Task: estimate the r2SCAN meta-GGA result for Zr6C3O2 (#12).
Answer: B_0 192 GPa

Task: estimate the r2SCAN meta-GGA result for L12 La3In.
Answer: B_0 36 GPa

Task: estimate the r2SCAN meta-GGA result for YBe2B4O8(BO3) (Pna21).
Answer: B_0 116 GPa

Task: estimate the r2SCAN meta-GGA result for Li2ZnGe (#216).
Answer: B_0 56 GPa

Q: What does r2SCAN+rVV10 give for ordered ZnTe0.75Se0.25 (#215)?
A: The B_0 is 55 GPa.

Task: estimate the r2SCAN meta-GGA result for La3NiAl5 (#189).
Answer: B_0 64 GPa

Q: What does r2SCAN meta-GGA give for Mn3FeGe2 (#72)?
A: The B_0 is 94 GPa.

Q: What does r2SCAN meta-GGA give for tritin tetraoxide (#135)?
A: The B_0 is 65 GPa.

Task: estimate the r2SCAN meta-GGA result for TmTl3 (#221).
Answer: B_0 56 GPa

Task: estimate the r2SCAN meta-GGA result for Sr3Ta4O12F2 (#166).
Answer: B_0 145 GPa

Q: What does r2SCAN meta-GGA give for Pd2PtSb (#123)?
A: The B_0 is 176 GPa.

Task: estimate the r2SCAN meta-GGA result for SrAuP (#187).
Answer: B_0 71 GPa